According to ωB97M-V//ωB97X-D3(BJ), the gas-phase dissociative electron attachment e⁻ + GaBr3(SMe2) → GaBr3⁻ + Me2S (remark: not checked against measurements) has a thermochemical onset at 0 K of -0.94 eV. According to harmonic transition-state theory on optB88-vdW//rev-vdW-DF2, the reaction Ni(Cp)* → Ni(cyclo[CCHCHCHCH])* + H* on Ni/Si-terminated NiSi(111) (remark: the same calculation in rev-vdW-DF2 missed its lab check on barriers; a much lower path may exist) has a log10(k_1/s⁻¹), forward step, T = 200 °C of -3.1, a log10(k_1/s⁻¹), forward step, T = 300 °C of -0.4, a log10(k_1/s⁻¹), forward step, T = 400 °C of 1.4 and a log10 of the backward rate constant in site⁻¹ s⁻¹ at 300 °C and unit coverages of -1.5. According to transition-state theory on rev-vdW-DF2//r2SCAN+rVV10, the reaction [C4H7O]* + Ru(EtCp)2 → EtCp* + [C4H7O]Ru(EtCp)* (Ru(EtCp)2 = bis(ethylcyclopentadienyl)ruthenium) at a full inhibitor layer of butanal (bound by butanal → C4H7O* + ½ H2; 5.6 per nm²), less one molecule per cell, on bare TiN(100) (1.78 nm² cell, gas at 10 Pa) (remark: not checked against measurements; from a constrained structure, not a true saddle; the final products' energy is unknown; with estimated vibrations) has a log₁₀ of the net reaction rate per surface site (s⁻¹) at 150 °C, side reactions ignored of -48.5, a log₁₀ of the net reaction rate per surface site (s⁻¹) at 250 °C, side reactions ignored of -39.4 and a log₁₀ of the net reaction rate per surface site (s⁻¹) at 350 °C, side reactions ignored of -33.2. At the RPBE//rev-vdW-DF2 level, Ir(C2H4)Cp adsorbed on Al/Ir-terminated IrAl(110) (remark: the same calculation in rev-vdW-DF2 missed its lab check) shows a formation energy, ΔE_form, using solid Ir, CH4 gas and H2 gas as references of 9.05 eV.